DFT results

| crystal | symmetry | method | E_form [eV/atom] |
|---|---|---|---|
| LuAsO₄ (lutetium arsenate) | Cmcm | r2SCAN | -2.48 |